DFT results

Sr4Al2InPbBi8 [Pmm2, orthorhombic] / DFT-LDA (remark: doubtful: it includes the strain energy of another functional's geometry) / energy of mixing from Sr2AlInBi4 and Sr2AlPbBi4 in the Pmma structure -2.331 meV/atom